Formula  Symmetry  Case  Theory  Result  experiment
InGa9Sn2  P4/mmm, tetragonal  -  DFT (r2SCAN)  main component V_zz of the EFG tensor at In 7.41 ×10²¹ V/m²; In quadrupolar asymmetry parameter η_Q 0.00; magnitude of e²qQ/h at the In site 138 MHz; highest zero-field quadrupole resonance frequency of the In nuclei 23.1 MHz; main component V_zz of the EFG tensor at Sn 1.31 ×10²¹ V/m²; Sn quadrupolar asymmetry parameter η_Q 0.00  -
Hf3Cu4Si2  P-62m  -  DFT (r2SCAN)  450 nm reflectance 52 %; 550 nm reflectance 51 %; 633 nm reflectance 50 %; 650 nm reflectance 50 %  -
CuGe2P3  Cc, monoclinic  -  DFT (r2SCAN)  B_0 90 GPa  CuGe2P3 (E1, F-43m): bulk modulus = 86.7 GPa
NiPtSe4  P2/m, monoclinic  -  r2SCAN+rVV10  net spin moment 0.04 μB/atom  -
Li3Cr2VO6  C2/m  -  r2SCAN+U  b-axis hole effective mass 1.9 m₀; effective hole mass parallel to a 30 m₀  -
C3H10CdCl3N  Pnma, orthorhombic  -  r2SCAN+rVV10  B_0 16 GPa  -
Ba2Pd5Sn4  Fmmm  -  DFT (r2SCAN)  CIE 1976 lightness 73; CIE a* 1; b* (CIELAB color) 7; CIE 1976 a,b chroma 7  -
Y2ZnAl2  Immm, orthorhombic  -  DFT (r2SCAN)  reflectance trough wavelength 420 nm; R at the reflectance dip 43 %  -
AlCr3VTe8  R3m, rhombohedral  -  r2SCAN+rVV10  logarithmic volume derivative of the magnetic moment 0.56; K 45.9 GPa  -
Ag2InAsSe4  P1  -  r2SCAN+rVV10  E_hull 39 meV per atom; atomization energy per atom 3.14 eV atom⁻¹; ρ 6.59 g/cm³  -
ZrCu2Zn9  I4_1/amd, tetragonal  -  DFT (r2SCAN)  unscreened intraband plasma energy 3.71 eV; smallest principal Drude plasma energy ħω_p 3.60 eV; lowest-energy plasmon 13.04 eV; localised surface plasmon Q factor (−ε_1/ε_2) for 633 nm light 0.01; solar absorptivity of the opaque material 39 %; luminous transmittance of a 10 nm thick film 17 %  -
MnRuRhZn  F-43m, cubic  99Ru Mössbauer spectrum  DFT (r2SCAN)  Ru Mössbauer isomer shift with respect to ruthenium metal -0.35 mm/s; eQV_zz(Ru) -0.09 mm/s; main component V_zz of the EFG tensor at Ru -1.19 ×10²¹ V/m²; Ru quadrupolar asymmetry parameter η_Q 0.00  -